| compound | space group | method | remark | mixing energy relative to Zr3TaC and Ge3TaC in the Pm-3m structure [meV/atom] |
|---|---|---|---|---|
| Zr3Ge3Ta2C2 | Fmmm | HISS | doubtful: the cell and its end members may not have kept one structure | -134.8 |